(101)-oriented α-cristobalite SiO2 with a single-silanol surface concentration of 4.9 × 10¹⁴ cm⁻², C atom (in C7H12HfN; bonded to 3 H and N; C-N 1.46 Å) of the adsorbed product of the step O-Hf(C5H5)(NMe2)2* + H2 → O-HfH(C5H5)(NMe2)* + HNMe2 (earlier: HfCp(NMe2)3 binds at O-H and loses NMe2 as HNMe2), adsorbed at an areal density of 0.61/nm² / PBEsol ΔSCF on r²SCAN+rVV10 geometries (remark: its lab check passed, but had no case like this; the product may have lower forms) / C 1s core-level binding energy (CLBE, from the surface's pre-adsorption vacuum level, aligned to one measured peak): 291.37 eV
bare TiN (100) substrate, C atom (bonded to 2 H and 2 C; one of 2 alike) of intact adsorbed BuNH2, adsorbed at an areal density of 0.86/nm² / PBEsol ΔSCF on r²SCAN+rVV10 geometries (remark: its lab check passed, but had no case like this; the hole is probably overscreened in this small cell) / Fermi-referenced C 1s XPS binding energy calibrated to a single measured peak: 286.39 eV
clean amorphous InGaZnO4, C atom (bonded to 3 H and C; 0.7 Å above the adsorbate-free surface's top heavy atom) of intact adsorbed AlEt3, adsorbed at an areal density of 0.86/nm² / r²SCAN ΔSCF on r²SCAN+rVV10 geometries (remark: its lab check passed, but had no case like this; one small patch, and a learned potential made the glass; at best metastable, as a reacted form is lower) / C 1s core-level binding energy (CLBE, from the surface's pre-adsorption vacuum level, aligned to one measured peak): 290.99 eV
hydroxylated monoclinic HfO2(-111), with 2.3 terminal OH and 2.3 bridging OH per nm², C atom (in C8H11O2Si; bonded to 2 C and Si) of the adsorbed product of the step O-H* + SiPh(OMe)3 → O-SiPh(OMe)2* + MeOH, coverage 0.76 per nm² / HSE06 ΔSCF on r²SCAN+rVV10 geometries (remark: its lab check passed, but had no case like this; the product may have lower forms) / C 1s core-level binding energy (CLBE, from the surface's pre-adsorption vacuum level, aligned to one measured peak): 288.78 eV
bare α-Al2O3 (0001) substrate, C atom (bonded to 3 H and Ga, and to Al of the surface) of intact adsorbed GaMe3, adsorbed at an areal density of 0.73/nm² / HSE06 ΔSCF on r²SCAN+rVV10 geometries (remark: its lab check passed, but had no case like this; at best metastable, as a reacted form is lower) / C 1s core-level binding energy (CLBE, from the surface's pre-adsorption vacuum level, aligned to one measured peak): 289.62 eV
pristine Ir(111), C atom (in C14H17Ru; bonded to 3 H and C) of the adsorbed product of the step Ru(EtCp)2 → C14H17Ru* + H* (Ru(EtCp)2 dissociates at a C-H bond of an ethyl's CH3), adsorbed at an areal density of 0.98/nm² / RPBE ΔSCF on r²SCAN+rVV10 geometries (remark: its lab check passed, but had no case like this; the product may have lower forms) / Fermi-referenced C 1s XPS binding energy calibrated to a single measured peak: 284.57 eV
bare Ru(0001), C atom (bonded to 2 C, and to 3 Ru of the surface; one of 2 alike) of intact adsorbed 3-hexyne, coverage 0.99 per nm² / PBEsol ΔSCF on r²SCAN+rVV10 geometries (remark: its lab check passed, but had no case like this) / Fermi-referenced C 1s XPS binding energy calibrated to a single measured peak: 284.26 eV
hydroxylated wurtzite ZnO(0001) surface with 5.6 OH per nm² in bridge sites, C atom (in C2H6Ga; bonded to 3 H and Ga; one of 2 alike) of reacted GaMe3 (split into C2H6Ga (on O) and CH3 (on Zn)), adsorbed at an areal density of 0.92/nm² / PBEsol ΔSCF on r²SCAN+rVV10 geometries (remark: its lab check passed, but had no case like this; the slab has an unscreened polarization field; the slab's own field lowers the top's lines by roughly 0.2 eV against the substrate's; other products may be lower) / C 1s core-level binding energy (CLBE, from the surface's pre-adsorption vacuum level, aligned to one measured peak): 287.37 eV
bare NiAl(110), C atom (in C4F4; bonded to F and 2 C) of reacted hexafluorobutadiene (split into 2 × F (on Al) and C4F4 (on Al and Ni)), coverage 1.08 per nm² / RPBE ΔSCF on r²SCAN+rVV10 geometries (remark: its lab check passed, but had no case like this; other products may be lower) / Fermi-referenced C 1s XPS binding energy calibrated to a single measured peak: 285.96 eV
uncovered (111) face of CoSi2 with a terminal silicon–cobalt–silicon trilayer, C atom (bonded to 3 H and C; one of 4 alike) of intact adsorbed SiH2(NEt2)2, adsorbed at an areal density of 0.91/nm² / PBEsol ΔSCF on r²SCAN+rVV10 geometries (remark: its lab check passed, but had no case like this; partly dissociated, with a bond stretched by over 18%; at best metastable, as a reacted form is lower) / Fermi-referenced C 1s XPS binding energy calibrated to a single measured peak: 284.52 eV
pristine W(110), C atom (in C6H6N; bonded to H and 2 C, and to 2 W of the surface) of the adsorbed product of the step aniline → NHPh* + H* (aniline dissociates at a bond to H), adsorbed at an areal density of 0.88/nm² / RPBE ΔSCF on r²SCAN+rVV10 geometries (remark: its lab check passed, but had no case like this; the product may have lower forms) / Fermi-referenced C 1s XPS binding energy calibrated to a single measured peak: 284.48 eV
pristine Co(0001), C atom (bonded to 3 H and C) of intact adsorbed acetic acid, adsorbed at an areal density of 1.19/nm² / r²SCAN ΔSCF on r²SCAN+rVV10 geometries (remark: the hole is probably overscreened in this small cell) / Fermi-referenced C 1s XPS binding energy calibrated to a single measured peak: 286.05 eV
Si(100)-p(2×2) (clean, buckled dimers), C atom (bonded to 3 H and C) of intact adsorbed acetic acid, adsorbed at an areal density of 0.85/nm² / r²SCAN ΔSCF on r²SCAN+rVV10 geometries / C 1s core-level binding energy (CLBE, from the surface's pre-adsorption vacuum level, aligned to one measured peak): 289.45 eV
gaseous bis(cyclopentadienyl)dimethylhafnium (HfCp2Me2), C atom (bonded to H, 2 C and Hf; one of 10 alike), free gas-phase molecule / PBEsol ΔSCF on r²SCAN+rVV10 geometries (remark: its lab check passed, but lacked some of these elements) / C 1s binding energy (referenced to the vacuum level, calibrated to one measured line): 290.25 eV / ΔBE(C 1s) vs. gas-phase CH4 (reference C bonded to 4 H): -0.59 eV
pristine Mo(110), C atom (bonded to 3 H and C; C-C 1.50 Å) of intact adsorbed acetone, adsorbed at an areal density of 0.89/nm² / PBEsol ΔSCF on r²SCAN+rVV10 geometries / Fermi-referenced C 1s XPS binding energy calibrated to a single measured peak: 284.64 eV
hydroxylated (-111) face of monoclinic-phase ZrO2 bearing 4.5 bridging OH groups per square nanometer, C atom (in C4H10O3P; bonded to 3 H and C) of reacted BuPO3H2 (split into C4H10O3P (on Zr) and H (on O)), adsorbed at an areal density of 0.75/nm² / PBEsol ΔSCF on r²SCAN+rVV10 geometries (remark: its lab check passed, but had no case like this; other products may be lower) / C 1s core-level binding energy (CLBE, from the surface's pre-adsorption vacuum level, aligned to one measured peak): 289.69 eV
bare GaAs(110), C atom (in C2H5Zn; bonded to 2 H, C and Zn) of reacted ZnEt2 (split into C2H5Zn (on As) and C2H5 (on Ga)), coverage 0.74 per nm² / r²SCAN ΔSCF on r²SCAN+rVV10 geometries (remark: its lab check passed, but had no case like this; other products may be lower) / C 1s core-level binding energy (CLBE, from the surface's pre-adsorption vacuum level, aligned to one measured peak): 288.62 eV
bare C54-phase TiSi2(001), C atom (bonded to H, C and N) of intact adsorbed pyridine, adsorbed at an areal density of 0.64/nm² / r²SCAN ΔSCF on r²SCAN+rVV10 geometries (remark: its lab check passed, but had no case like this; the thin slab distorts; the surface is metastable, as it has a lower form) / Fermi-referenced C 1s XPS binding energy calibrated to a single measured peak: 284.82 eV
hydroxylated β-Ga2O3(010), with 5.8 terminal OH and 5.8 bridging OH per nm², C atom (in C9H24HfN3; bonded to 3 H and C; one of 3 alike) of the adsorbed product of the step O-H* + Hf(NEtMe)4 → O-Hf(NEtMe)3* + HNEtMe, coverage 0.73 per nm² / PBEsol ΔSCF on r²SCAN+rVV10 geometries (remark: its lab check passed, but had no case like this; the product may have lower forms) / C 1s core-level binding energy (CLBE, from the surface's pre-adsorption vacuum level, aligned to one measured peak): 289.30 eV
β-Si3N4(0001) surface with 6.0 NH2 and 6.0 NH groups per nm², C atom (in C7H13N2Zr; bonded to H, 2 C and Zr; one of 5 alike) of the adsorbed product of the step N-Zr(C5H5)(NMe2)2* + NH3 → N-Zr(C5H5)(NH2)(NMe2)* + HNMe2 (earlier: ZrCp(NMe2)3 binds at N-H and loses NMe2 as HNMe2), adsorbed at an areal density of 0.67/nm² / PBEsol ΔSCF on r²SCAN+rVV10 geometries (remark: its lab check passed, but had no case like this; the product may have lower forms) / C 1s core-level binding energy (CLBE, from the surface's pre-adsorption vacuum level, aligned to one measured peak): 288.94 eV
gaseous tetraisopropoxozirconium (Zr(OiPr)4), C atom (bonded to 3 H and C; one of 8 alike), free gas-phase molecule / r²SCAN ΔSCF on r²SCAN+rVV10 geometries (remark: its lab check passed, but lacked some of these elements) / C 1s binding energy (referenced to the vacuum level, calibrated to one measured line): 290.16 eV / ΔBE(C 1s) vs. gas-phase CH4 (reference C bonded to 4 H): -0.68 eV / initial-state contribution to the C 1s core-level shift relative to C bonded to 4 H in gas-phase CH4: 0.14 eV / final-state term of ΔBE(C 1s) vs. gas-phase CH4 (reference C bonded to 4 H): -0.82 eV
bare RuAl (110) substrate, C atom (bonded to 3 H and C) of intact adsorbed acetic acid, adsorbed at an areal density of 1.00/nm² / RPBE ΔSCF on r²SCAN+rVV10 geometries (remark: its lab check passed, but had no case like this) / Fermi-referenced C 1s XPS binding energy calibrated to a single measured peak: 285.10 eV
pristine Al(111), C atom (bonded to H, N and C; one of 2 alike) of intact adsorbed pyridine, adsorbed at an areal density of 0.91/nm² / RPBE ΔSCF on r²SCAN+rVV10 geometries (remark: its lab check passed, but had no case like this) / Fermi-referenced C 1s XPS binding energy calibrated to a single measured peak: 285.24 eV
gaseous dichlorobis(cyclopentadienyl)hafnium (HfCp2Cl2), C atom (bonded to H, 2 C and Hf; one of 10 alike), free gas-phase molecule / PBEsol ΔSCF on r²SCAN+rVV10 geometries (remark: its lab check passed, but lacked some of these elements) / C 1s binding energy (referenced to the vacuum level, calibrated to one measured line): 290.62 eV / ΔBE(C 1s) vs. gas-phase CH4 (reference C bonded to 4 H): -0.22 eV